Ti2AlN (0001)/La2TiO5 (001) Schottky contact | r2SCAN+rVV10 with HSE06 band edges (remark: this method failed a lab check: a barrier's change between two metals on one substrate) | Schottky barrier Φn: 0.69 eV | Schottky barrier Φp: 4.41 eV
amorphous Ti0.8Ba0.2O1.8 on GaN | r2SCAN with hybrid band edges (remark: a learned potential made the glass; this method failed a lab check: barrier for electrons) | CBO (barrier for electrons): 1.053 eV
interface between CuPd (110) and MgF2 (101) | r2SCAN+rVV10 with HSE06 band edges | Schottky barrier Φn: 3.61 eV
AlGaN2 (10-10) with a GdB2 overlayer | r2SCAN with HSE06 band edges (remark: this method failed its lab check; 4f levels left out) | Schottky barrier Φn: 1.46 eV | Schottky barrier Φp: 2.72 eV
SiGe (100) with a ScIn3 overlayer | r2SCAN with HSE06 band edges (remark: this method failed its lab check) | Schottky barrier Φn: 0.26 eV | Schottky barrier Φp: 0.78 eV
Ti2CCl2/1L-MoSSe (S side down) junction | r2SCAN+rVV10 with HSE06 band edges (remark: this method failed a lab check: a barrier's change between two contacts, against spectra) | Schottky barrier Φn: 0.348 eV | Schottky barrier Φp: 1.599 eV
Cd2SeTe (110) with a MoN overlayer | r2SCAN with HSE06 band edges (remark: this method failed a lab check: a barrier's change between two contacts on one III–V crystal; this method failed a lab check: a barrier's change between two nitrides or other such compounds on Si or Ge) | Schottky barrier Φn: 0.08 eV | Schottky barrier Φp: 1.01 eV
V3Pd on CdZnTe2(001) | r2SCAN with HSE06 band edges (remark: this method failed its lab check) | Schottky barrier Φn: 1.12 eV | Schottky barrier Φp: 0.36 eV
NiSb (10-10)/BeO (10-10) Schottky contact | r2SCAN+rVV10 with HSE06 band edges (remark: this method failed a lab check: a barrier's change between two metals on one substrate) | Schottky barrier Φn: 5.80 eV | Schottky barrier Φp: 3.80 eV
a-Dy0.7Ga0.3O1.5/GaN stack | r2SCAN with hybrid band edges (remark: a learned potential made the glass; this method failed a lab check: barrier for electrons; 4f levels left out) | CBO (barrier for electrons): 1.066 eV
Fm-3m Co(110) on Fm-3m HfO2(110) | r2SCAN+rVV10 with HSE06 band edges (remark: this method failed a lab check: a barrier's change between two metals on one substrate) | Schottky barrier Φn: 1.84 eV | Schottky barrier Φp: 3.59 eV
Co2FeAl (100)/OsP2 (101) Schottky contact | r2SCAN+rVV10 with HSE06 band edges (remark: this method failed a lab check: a barrier's change between two metals on one substrate) | Schottky barrier Φn: 0.60 eV | Schottky barrier Φp: 0.78 eV